DFT results

Formula & Space group & System & Method & DOS within ~0.2 eV of EF [states/eV per atom] \\
\hline
ordered SnSi₁.₅Ge₀.₅C₂ & R3m & P = 6 GPa & revTPSS & 0.210 \\